{"compound": "ordered Ge0.25Si0.75O2", "space_group": "C2, No. 5", "system": "at 4 GPa", "method": "DFT-PBEsol", "maximum first-shell bond length around silicon [Å]": 1.629, "relative change in volume ΔV/V_0 [%]": -16.48}
{"compound": "indium gallium aluminum antimonide InGa2Al2Sb5", "space_group": "Cm, No. 8", "method": "PET-MAD-S 1.6+D3(BJ) (machine-learned potential)", "arithmetic mean of the Voigt and Reuss shear moduli [GPa]": 25.80, "Hill Young's modulus E_H [GPa]": 66.00, "ν (Hill average)": 0.279, "calculated Vickers hardness (empirical relation) [GPa]": 3.896, "longitudinal acoustic velocity (polycrystalline average) [km/s]": 4.057, "isotropic aggregate V_S [km/s]": 2.247}
{"compound": "ordered Hf0.5Zr0.5Se2", "system": "free-standing 2D crystal, +1.2% uniaxial strain in its plane, at right angles to a shortest lattice vector", "method": "HSEsol", "ionization potential [eV]": 6.05}
{"compound": "molybdenum vanadium sulfide MoVS4", "space_group": "P-6m2, No. 187", "system": "-2.4% biaxial strain in the (0001) plane", "method": "PBE+D3(BJ)", "strain component in the direction normal to (0001) [%]": 0.934}
{"compound": "cubic Na3SbSe4", "method": "DFT-PBE", "ΔH_f [eV/atom]": -0.73}
{"compound": "AlSc2Ga3N6", "space_group": "P3m1", "method": "DFT-PBEsol", "ρ [g/cm³]": 5.768, "average nearest-neighbor distance ⟨d_NN⟩ [Å]": 2.124, "cell parameter a [Å]": 3.045, "lattice parameter c [Å]": 14.70, "mean Al-site bond distance (CN = 6) [Å]": 2.090}
{"compound": "Sr2PbTiO6", "space_group": "P4mm", "method": "PBE+rVV10L", "V/N [A^3/atom]": 14.7}
{"compound": "LaTi2BiO6", "space_group": "R32", "method": "DFT (LDA)", "DOS within ~0.2 eV of E_F [states/eV per atom]": 0.417}
{"compound": "tantalum niobium carbide TaNbC", "space_group": "P-3m1, No. 164", "system": "-0.75% biaxial strain in the (11-20) plane", "method": "DFT-r2SCAN", "computed E_g [eV]": 0.00}
{"compound": "C4 Si1", "space_group": "R3m, No. 160", "system": "+1% biaxial strain in the (0001) plane", "method": "GFN1-xTB (tight binding)", "V/N [A^3/atom]": 7.7}
{"compound": "Li6NBr3", "space_group": "Fm-3m", "system": "at 12 GPa", "method": "DFT-PBEsol", "remark": "without LO-TO splitting", "highest Γ-point phonon frequency [cm⁻¹]": 842}
{"compound": "Ag2 F1 In2 P1", "space_group": "P4mm, No. 99", "system": "at 10 GPa", "method": "DFT-r2SCAN", "DOS within ~0.2 eV of E_F [states/eV per atom]": 0.254}